DFT results

Task: estimate the PBE+D3(BJ) result for a nanosheet of Hg₂PBr [R3m, rhombohedral] (2 layers).
Answer: cleavage energy Ecl 0.34 J/m2